Calculated properties

With r²SCAN with semicore states, we obtain for an O atom (bonded to 1 In, 1 Ga and 1 Zn at 1.81 to 2.08 Å) in a-InGaZnO4 (cooling rate 270 K/ps) (defect-free, quenched sample 6) (remark: such values missed their lab check; a learned potential made the glass) a quadrupole coupling C_Q of ¹⁷O of 4.95 MHz. With harmonic transition-state theory on rev-vdW-DF2, we obtain for CH2C(O)CHCHC(CC)CC* + O* → CH2C(O)CHCC(CC)CC* + OH* on Ru(10-11) (remark: this method missed its lab check on barriers) a log10 of the forward rate constant in s⁻¹ (200 °C, per site at unit coverages) of -7.7, a log10 of the forward rate constant in s⁻¹ (300 °C, per site at unit coverages) of -4.0, a log10 of the forward rate constant in s⁻¹ (400 °C, per site at unit coverages) of -1.4 and a log10 of the backward rate constant in s⁻¹ (300 °C, per site at unit coverages) of 1.0. With HSE06-D3(BJ)//r²SCAN+rVV10, we obtain for the reaction O-H* + SiH2I2 → O-SiHI2* + H2 (first ligand exchange) on hydroxylated α-cristobalite SiO2(101) (single silanols, 4.9 OH/nm²) (1.63 nm² cell) (remark: r2SCAN+rVV10 missed its lab check on barriers) an activation barrier (from the adsorbed state) of 1.54 eV, a transition-state energy (relative to the separated reactants) of 0.81 eV, a reverse barrier (from the adsorbed products) of 2.20 eV and an overall barrier (largest rise from any state to a later one, desorption included) of 1.54 eV. Calculations on the adsorbed H atom on suspended monolayer GeS with the puckered, black-phosphorus-like structure with HSE06 (remark: not checked against measurements) yield a formation energy when neutral (from H2 gas) of 1.23 eV.